DFT results

At the HSE06-D3(BJ)//r2SCAN+rVV10 level, the reaction O-H* + Si(OEt)4 + H2O → O-Si(OEt)3* + EtOH + H2O (first ligand exchange) on OH-terminated α-cristobalite SiO2(101) with 4.9 OH nm⁻² as single silanols (slab area 1.63 nm² per cell) (remark: r2SCAN+rVV10 missed its lab check on barriers; a higher saddle may lie on the way) shows a barrier height ΔE‡ referenced to the adsorbed reactant state of 1.40 eV, a saddle-point energy relative to the reactant asymptote of -0.70 eV and a transition-state energy relative to the adsorbed products of 1.32 eV.

At the RPBE//r2SCAN+rVV10 level, the etch step (*Si)3SiBr + H2O(g) + H2O(g) → (*Si)3Si(OH) + HBr(g) + H2O(g) (H2O replacing Br, with a second H2O as the proton's relay) on Si(111):Br (1 Br per top Si) (supercell cross-section 1.15 nm²) (remark: r2SCAN+rVV10 missed its lab check on barriers) shows a ΔE‡ relative to the adsorbed reactants of 2.33 eV, a saddle-point energy relative to the separated-reactant asymptote of 2.24 eV and a transition-state energy relative to the adsorbed products of 2.44 eV.

At the HSE06-D3(BJ)//r2SCAN+rVV10 level, the etch step (*Ge)GeCl3 + HF(g) + H2O(g) → *GeH + GeCl3F(g) + H2O(g) (HF breaking the last Ge-Ge back bond, with H2O as the proton's relay) on Ge(111):H (1 H per top Ge) (supercell cross-section 1.25 nm²) (remark: r2SCAN+rVV10 missed its lab check on barriers) shows a ΔE‡ relative to the adsorbed reactants of 2.71 eV, a saddle-point energy relative to the separated-reactant asymptote of 1.93 eV and a transition-state energy relative to the adsorbed products of 1.69 eV.

At the RPBE//r2SCAN+rVV10 level, the reaction CoCp2 → Co(C5H5)* + C5H5* (dissociative adsorption) on clean Co(0001) (periodic surface cell, 0.84 nm²) (remark: r2SCAN+rVV10 missed its lab check on barriers; a barrierless path may exist; a higher saddle may lie on the way; the saddle covers only part of the step) shows a forward reaction barrier from the adsorbed state of 0.29 eV, a ΔETS with reactants at infinite separation as reference of 1.06 eV, a reverse reaction barrier of 1.34 eV and an overall energy barrier (largest rise from any state to a later one) of 1.06 eV.

At the HSE06-D3(BJ)//r2SCAN+rVV10 level, the reaction GaCl3(g) + H* → GaCl2* + HCl(g) (exchange with a surface group; the two bonds swap partners) at a surface Sn atom next to Ge on Ge(001)-(2×1):H (periodic surface cell, 2.56 nm²) (remark: not checked against measurements) shows a forward reaction barrier from the adsorbed state of 1.12 eV, a ΔETS with reactants at infinite separation as reference of 0.07 eV and a barrier for the back reaction of the adsorbed products of 0.68 eV.

According to rev-vdW-DF2//r2SCAN+rVV10, the etch step *Ga + *OH + HF(g) + NH3(g) → *Ga-F + H2O(g) + NH3(g) (HF turning OH into H2O, with NH3 as the proton's relay) on GaAs(110), with one OH on each top Ga and one H on each top As (1.35 nm² cell) (remark: not checked against measurements; a lower path may exist; the surface is metastable, as it has a lower form) has an intrinsic barrier from the adsorbed state of 0.22 eV, a saddle-point energy relative to the separated reactants of -1.10 eV, an ETS − E_products(ads) of 0.37 eV and a maximum energy climb along the path through desorption, from any state to a later one of 1.09 eV.

At the RPBE//r2SCAN+rVV10 level, the etch step *GaCl + HF(g) → *GaCl-F + H (on 1 N) (HF splitting its H-F bond) on 3/4-ML Cl-covered GaN(0001) (ML = one Cl per top Ga) (bonded neighbors of one Ga in the initial state: N (1.94 Å), N (1.95 Å), N (1.97 Å), Cl (2.17 Å), lateral cell area 1.05 nm²) (remark: not checked against measurements; a barrierless path may exist; a higher saddle may lie on the way; the polar slab has an unscreened field; the saddle covers only a later part of the step) shows an intrinsic barrier from the adsorbed state of 1.58 eV, a saddle-point energy relative to the separated reactants of 1.81 eV and an overall barrier (largest rise from any state to a later one) of 1.81 eV.

At the r2SCAN+rVV10 level, the reaction NH3 → NH2* + H* (dissociative adsorption) on O(2×1)/W(110) (θ = 0.50 ML, threefold hollow) (periodic surface cell, 1.13 nm²) (remark: this method missed its lab check on barriers) shows a forward reaction barrier from the adsorbed state of 1.09 eV, a ΔETS with reactants at infinite separation as reference of -0.10 eV and a reverse reaction barrier of 1.61 eV.

At the r2SCAN+rVV10 level, the reaction N-H* + B(NMe2)3 → N-B(NMe2)2* + HNMe2 (first ligand exchange) on NH2/NH-terminated β-Si3N4(0001) (6.0 and 6.0 nm⁻², respectively) (slab area 1.50 nm² per cell) (remark: this method missed its lab check on barriers) shows a barrier height ΔE‡ referenced to the adsorbed reactant state of 2.13 eV, a saddle-point energy relative to the reactant asymptote of 1.33 eV, a transition-state energy relative to the adsorbed products of 1.75 eV and a largest energy rise from any state to any later state along the reaction coordinate, including product desorption of 2.13 eV.

According to PBE0-D3(BJ) on r2SCAN+rVV10 geometries, the reaction Ti-O + CH3OH → Ti-OCH3 + H-O of one molecule with one Ti-O bond in vitreous TiO2 (single site chosen for a low-energy product: bond length 1.93 Å, Ti under attack with 5 O neighbors, departing O with 2 Ti neighbors and a bond angle of 155°) (remark: barely checked against measurements; a learned potential made the glass; other bonds change too; probably about 0.2 eV too low, to judge by coupled cluster on molecules; the search is unsure in glasses with a metal; the attacked bond doesn't fully break) has an activation barrier ΔE‡ referenced to the molecule's most stable precursor state at the bond of 1.36 eV.

At the r2SCAN+rVV10 level, the reaction O-AlEt2* + H2O → O-AlEt(OH)* + C2H6 (co-reactant's ligand exchange; following O-H* + AlEt3 → O-AlEt2* + C2H6; the grafted Al is bonded to two O of the surface) on hydroxylated m-HfO2(001) (7.6 bridging OH nm⁻²) (slab area 1.06 nm² per cell) (remark: this method missed its lab check on barriers; the barrier may be largely the molecule's release from another site) shows a barrier height ΔE‡ referenced to the adsorbed reactant state of 0.68 eV, a saddle-point energy relative to the reactant asymptote of -0.37 eV and a transition-state energy relative to the adsorbed products of 2.34 eV.

According to RPBE//r2SCAN+rVV10, the reaction BH3 → BH2* + H* (dissociative adsorption) on clean Al(111) (periodic surface cell, 1.10 nm²) (remark: r2SCAN+rVV10 missed its lab check on barriers) has a forward reaction barrier from the adsorbed state of 1.22 eV, a ΔETS with reactants at infinite separation as reference of 0.15 eV and a reverse reaction barrier of 0.34 eV.

At the HSE06-D3(BJ)//r2SCAN+rVV10 level, the etch step (*Sb)2GaF → the surface without it + GaF(g) (GaF leaving; once the site has reacted with 1 HF) on bare GaSb(110) (1.58 nm² cell) (remark: not checked against measurements; a lower path may exist; it's only for a move to another site; the saddle may be that of another motion) shows a barrier height of 1.68 eV, an ETS − E_products(ads) of 1.10 eV and a maximum energy climb along the path through desorption, from any state to a later one of 1.76 eV.

According to rev-vdW-DF2//r2SCAN+rVV10, the reaction O-H* + O-Y(OH)2* → (O)2Y(OH)* + H2O (condensation; following O-H* + YCp3 → O-Y(C5H5)2* + CpH and then O-Y(C5H5)2* + H2O → O-Y(C5H5)(OH)* + CpH and then O-Y(C5H5)(OH)* + H2O → O-Y(OH)2* + CpH; the grafted Y is bonded to one O and two OH of the surface) on hydroxylated α-Al2O3(0001) with 15.3 bridging OH per nm² (slab area 1.37 nm² per cell) (remark: not checked against measurements) has an activation energy Ea of 0.62 eV, a transition-state energy relative to the adsorbed products of 0.01 eV and a largest energy rise from any state to any later state along the reaction coordinate, including product desorption of 1.49 eV.

At the r2SCAN+rVV10 level, the etch step *Zn + *OH + HF(g) → *Zn-F + H2O(g) (HF turning OH into H2O) on hydroxylated wurtzite ZnO(10-10), with 3.0 terminal OH, 3.0 bridging OH and 3.0 H2O per nm² (supercell cross-section 1.34 nm²) (remark: not checked against measurements) shows a ΔE‡ relative to the adsorbed reactants of 0.12 eV, a saddle-point energy relative to the separated-reactant asymptote of -0.73 eV, a transition-state energy relative to the adsorbed products of 0.35 eV and an overall activation barrier including desorption (largest uphill energy difference from any state to a later one) of 0.75 eV.

According to ωB97M-V//r2SCAN+rVV10, the ligand transfer F* + BCl3 → Cl* + BFCl2, which hands Cl to a top Al atom (originally bonded to 5 F; already with 1 Cl in place of as many F) on α-AlF3(01-12) (CN = 5 site) (1.92 nm^2 surface supercell) (remark: r2SCAN+rVV10 missed its lab check on barriers; no saddle was found; other bonds change too; the ligand ends on another atom) has an intrinsic barrier from the adsorbed state of 0.55 eV.

At the RPBE//r2SCAN+rVV10 level, the ligand transfer F* + Al(CH3)3 → CH3* + AlF(CH3)2, which hands CH3 to a top Sc atom (originally bonded to 5 F) on ScF3(100) at its fivefold site (1.62 nm² cell) (remark: r2SCAN+rVV10 missed its lab check on barriers; a lower path may exist; no saddle was found) shows an intrinsic barrier from the adsorbed state of 1.30 eV.

According to rev-vdW-DF2//r2SCAN+rVV10, the etch step *Zn + *OH + HF(g) → *Zn-F + H2O(g) (HF turning OH into H2O, with its F going to Zn) on amorphous InGaZnO4 surface bearing 6.9 OH per square nanometre (1.16 nm^2 surface supercell) (remark: not checked against measurements; one patch of a glass that a learned potential made; the saddle covers only part of the step; the surface is metastable, as it has a lower form) has an intrinsic barrier from the adsorbed state of 0.04 eV, a saddle-point energy relative to the separated reactants of -0.89 eV and an ETS − E_products(ads) of 0.21 eV.

At the rev-vdW-DF2//r2SCAN+rVV10 level, the ligand transfer Cl* + Zn(CH3)2 → CH3* + ZnCl(CH3), which hands CH3 to a top Ni atom (originally bonded to 5 Cl) on NiCl2(10-14) (1.44 nm² cell) (remark: r2SCAN+rVV10 missed its lab check on barriers; a lower path may exist; its electronic state is in doubt; no saddle was found; the product has a lower form) shows an intrinsic barrier from the adsorbed state of 0.86 eV and a maximum energy climb along the path through desorption, from any state to a later one of 0.86 eV.

According to rev-vdW-DF2//r2SCAN+rVV10, the reaction O-La(iPrCp)2* + H2O → O-La(iPrCp)(OH)* + iPrCpH (co-reactant's ligand exchange; following O-H* + La(iPrCp)3 → O-La(iPrCp)2* + iPrCpH; the grafted La is bonded to one O and two OH of the surface) on hydroxylated hexagonal La2O3(0001), with 10.0 OH per nm² (1.20 nm² cell) (remark: r2SCAN+rVV10 missed its lab check on barriers; the barrier may be largely the molecule's release from another site) has a forward reaction barrier from the adsorbed state of 0.65 eV, a ΔETS with reactants at infinite separation as reference of -0.04 eV and a barrier for the back reaction of the adsorbed products of 0.15 eV.

At the HSE06-D3(BJ)//r2SCAN+rVV10 level, the etch step (*NH)2(*O)SiF + HF(g) + H2O(g) → (*NH)(*O)SiF2 + *NH2 + H2O(g) (HF breaking the Si-N back bond, with H2O as the proton's relay) on amorphous Si2N2O with 1.7 NH2, 3.4 OH and 3.4 NH per nm² (at the Si that starts bonded to F at 1.59, O at 1.64, N at 1.69 and N at 1.71 Å, whose 1.71 Å bond breaks, 1.18 nm² cell) (remark: r2SCAN+rVV10 missed its lab check on barriers; a higher saddle may lie on the way; a proton is already shared or passed in the adsorbed state; its edge-sharing tetrahedra may be unusually reactive; one patch of a glass that a learned potential made; one site of one small amorphous model; the surface is metastable, as it has a lower form) shows a ΔE‡ relative to the adsorbed reactants of 1.27 eV.

At the HSE06-D3(BJ)//r2SCAN+rVV10 level, the reaction NH3(g) → NH2* + H* (dissociative adsorption; NH2 goes to the In atom and H to the P atom) at two bonded surface atoms (bare In and bare P) on clean InP(110) (1.47 nm² cell) (remark: r2SCAN+rVV10 missed its lab check on barriers) shows a barrier height ΔE‡ referenced to the adsorbed reactant state of 2.16 eV, a saddle-point energy relative to the reactant asymptote of 0.89 eV and a reverse barrier height of 0.19 eV.

At the r2SCAN+rVV10 level, the reaction AsH3(g) → AsH2* + H* (dissociative adsorption; AsH2 goes to the Ga atom and H to the N atom) at two bonded surface atoms (bare Ga and bare N) on clean GaAs (110) facet (periodic surface cell, 1.35 nm²) (remark: this method missed its lab check on barriers) shows a forward reaction barrier from the adsorbed state of 0.90 eV, a ΔETS with reactants at infinite separation as reference of 0.22 eV and a reverse reaction barrier of 2.02 eV.

At the r2SCAN+rVV10 level, the reaction SiH2Cl* → SiHCl* + H* (decomposition of an adsorbed fragment; the group's H moves to a surface Si atom that is three or more bonds from its site, and its Si atom bonds to a surface Ge atom that is two bonds from its site) at the two atoms of one dimer (Si-SiH2Cl and Si-Cl) on otherwise clean Si(001)-2×1 with one Ge atom in the nearest like top site not bonded to the site (periodic surface cell, 2.36 nm²) (remark: this method missed its lab check on barriers; a bare dimer is flat rather than buckled in some state; a spin crossing wasn't calculated; a structure isn't fully relaxed; the reference surface relaxed to a lower form) shows a forward activation energy of 0.99 eV.

According to r2SCAN+rVV10, the reaction Ga-O + NH3 → Ga-NH2 + H-O of one molecule with one Ga-O bond in vitreous Ga2O3 (for the bond that gave the lowest TS in the search) (remark: barely checked against measurements; a learned potential made the glass; probably about 0.2 eV too low, to judge by coupled cluster on molecules; the search is unsure in glasses with a metal; the attacked bond doesn't fully break) has an activation barrier ΔE‡ referenced to the molecule's most stable precursor state at the bond of 0.85 eV.

According to rev-vdW-DF2//r2SCAN+rVV10, the ligand transfer F* + Ga(CH3)3 → CH3* + GaF(CH3)2, which hands CH3 to a top In atom (originally bonded to 6 F) on (01-12) facet of InF3 (1.17 nm^2 surface supercell) (remark: r2SCAN+rVV10 missed its lab check on barriers; a higher saddle may lie on the way; a ligand has nearly transferred in the adsorbed state; the barrier may be largely the molecule's release from another site; the saddle may be that of another motion) has an intrinsic barrier from the adsorbed state of 0.64 eV.

According to HSE06-D3(BJ)//r2SCAN+rVV10, the reaction O-H* + O-ZrBr3* → (O)2ZrBr2* + HBr (later ligand exchange; following O-H* + ZrBr4 → O-ZrBr3* + HBr; the grafted Zr is bonded to two O and one OH of the surface) on monoclinic ZrO2(-111) with a bridging hydroxyl coverage of 4.5 OH/nm² (periodic surface cell, 1.33 nm²) (remark: r2SCAN+rVV10 missed its lab check on barriers; may be largely strain; the saddle may be that of another motion) has an activation energy from an intermediate of 2.07 eV, a reverse activation barrier with an intermediate as starting state of 1.60 eV and an overall barrier height, largest energy difference between any state and a later, higher one, counting desorption of 2.57 eV.

At the r2SCAN+rVV10 level, the etch step CH3F(g) → CH3 (on 1 O) + F (on 2 Sr), with the surface's Ti-O parted (CH3F breaking its C-F bond) on bare (001) face of tetragonal-phase SrTiO3, terminated by a SrO plane (1.21 nm^2 surface supercell) (remark: not checked against measurements) shows an intrinsic barrier from the adsorbed state of 1.86 eV, a saddle-point energy relative to the separated reactants of 1.42 eV and an Ea,rev of 3.13 eV.